[r²SCAN] a-In–Ga–Zn–O with cation ratio In:Ga:Zn = 2:1:3, H atom (of a hydroxyl; nearest O at 1.009 and 1.65 Å; its O has In at 2.12 Å (which has 5 O), Zn at 2.24 Å (5 O), In at 2.28 Å (6 O)) at interstitial H (charge +1; as a hydroxyl; nearest metals Zn at 2.5 Å, In at 2.7 Å, In at 2.7 Å, In at 2.7 Å and Zn at 2.9 Å) (remark: such values missed their lab check, which had only other elements; a learned potential made the glass; includes a lasting rearrangement of the glass): ²H quadrupolar coupling constant (C_Q) = 0.175 MHz, asymmetry η_Q of the quadrupole coupling tensor = 0.06
[HSE06] F_O defect in a-In-Zn-O (In/Zn = 1/2), on a fourfold-coordinated O site with Zn (1.95, 2.03 Å) and In (2.12, 2.51 Å) neighbors in the defect-free host (remark: a learned potential made the glass; not checked against measurements; one site in one model): trap depth E_c − E_t (+1/-1) = -0.97 eV
[r2SCAN+rVV10] Si(001)-2×1 surface without adsorbates, band of the Si-H stretch of SiH bonded to three Si (one mode per cell) at the reacting site after the step AsH3(g) → AsH2* + H* (at the two atoms of one dimer (bare Si and bare Si)), slab model with a cell area of 2.4 nm² (remark: the product may have lower forms): harmonic frequency ω = 2164 1/cm, fundamental frequency in the Morse oscillator model = 2083 1/cm, ω_harm (D in place of H) = 1557 1/cm
[G0W0 from r2SCAN + r2SCAN+rVV10 relaxation energies] h-boron nitride, substitutional strontium on the boron site (remark: the host's gap may be too narrow; not converged with the cell's size; not checked against measurements): trap level E_t − E_v (0/-1) = 2.72 eV
[r2SCAN ΔSCF] (010)-oriented monoclinic HfO2 between two (001)-oriented TiN electrodes, Hf atom (bonded to 5 O at 1.96 to 2.29 Å, 1 H at 2.07 Å and 1 N at 2.29 Å; bonded to the added H; 2.5 Å into the monoclinic HfO2(010) from the electrode's outer plane) at interstitial H (1.7 Å into the monoclinic HfO2(010) from the electrode's outer plane) in a stack (remark: atoms' shifts narrowly missed their lab check; one small model of the interface; the stack has a lower, rebuilt form; includes a wider rearrangement of the stack; atoms move off their sites; a final state screened by an electron from the metal, up to 1 eV under the poorly screened one; the oxide's binding energies are probably too high): offset of the solid's Fermi-referenced Hf 4f binding energy from the vacuum-referenced Hf 4f ionization energy of gaseous HfF4 = -8.39 eV
[HSE06 + transition-state theory with a kT/h prefactor] regular Si-N bond near the interface of nitrided SiO2 on Si(001), 1.5 Å into the amorphous SiO2 from interface 1, total charge 0, reaction: Si-N + HF → Si-F + H-N (remark: one path at one site in one model; may include a change elsewhere in the stack; more than one step, with one saddle converged; not checked against measurements): log10 of the forward rate constant (s⁻¹) from the ZPE-corrected barrier at 125 °C = 4.1, log10 of the forward rate constant (s⁻¹) from the ZPE-corrected barrier at 400 °C = 7.9, decadic logarithm of the ZPVE-corrected rate constant of the reverse reaction in s⁻¹ at 125 °C = -3.9, decadic logarithm of the ZPVE-corrected rate constant of the reverse reaction in s⁻¹ at 400 °C = 3.2
[rev-vdW-DF2] reaction Hf(N(CH3)2)2* → Hf(N(CH3)2)* + N(CH3)2* on Si-terminated HfSi(210) (axes b < c < a) (remark: this method puts whole depositions too far uphill): reaction energy at infinite separation of the adsorbed species = 1.06 eV
[RPBE + transition-state theory with r2SCAN vibrations] hexagonal niobium disilicide in No. 180, off-stoichiometric, +0.2 at.% Si (remark: the same calculation in r2SCAN missed its lab check on diffusion in compounds; a lower path may exist): Arrhenius activation energy of the c-axis mass-transport diffusion coefficient of complete formula units (not a tracer coefficient) at 300 °C = 3.73 eV, log10 of the mass-transport (not tracer) diffusion coefficient of whole formula units in cm²/s at 100 °C along the c axis = -53.8, log10 of the mass-transport (not tracer) diffusion coefficient of whole formula units in cm²/s at 300 °C along the c axis = -36.0, log10 of the mass-transport (not tracer) diffusion coefficient of whole formula units in cm²/s at 400 °C along the c axis = -31.2
[r2SCAN+rVV10] (Na, Sc)-codoped w-ZnO with Na on 4.17% and Sc on 4.17% of cation sites, zero pressure, single Zn44Na2Sc2O48 SQS realization, lowest switching path found with all atoms free to move independently, 48 f.u.: V‡ per cation site = 24.18 Å3, (c/a)_TS = 1.573, calculated bandgap (at the transition state) = 1.35 eV
[r2SCAN+rVV10] bare NiSi(010), in the setting Pnma, whose b is the shortest axis, Mo atom (in C5MoO5; bonded to 5 C, and to Si and 2 Ni of the surface) of reacted Mo(CO)6 (split into C5MoO5 (on Ni and Si) and CO (on Ni)), coverage 0.89 per nm² (remark: the thin slab distorts; the surface is metastable, as it has a lower form; other products may be lower): length of the shortest molybdenum–carbon bond = 2.01 Å, largest bond length d(Mo–C) = 2.08 Å, Mo–Si bond length to the surface = 2.59 Å, smallest r(Mo–Ni) to a substrate atom = 2.88 Å, longest Mo–Ni(surf) bond length = 2.98 Å, Δz above the uppermost heavy atom of the adsorbate-free surface = 2.5 Å
[HSE06 ΔSCF] HfO2/SiO2 on Si(110), O atom (bonded to 2 Si at 1.61 to 1.63 Å with an angle of 134°; 0.4 Å into the amorphous HfO2 from the SiO2/HfO2 interface nearest the channel's upper face) in a stack (remark: atoms' shifts narrowly missed their lab check; one small model of the interface; includes this model's interface dipole): O 1s XPS chemical shift referenced to the mean line in the interior of the amorphous SiO2 above the channel = 0.48 eV
[rev-vdW-DF2] CH3CCH adsorbed on the (110) facet of Al3Ta with Al as the terminating layer (remark: this method missed its lab check): energy of adsorption (negative = exothermic) = -1.68 eV, formation energy with CH4(g) and H2(g) as reference states = 3.15 eV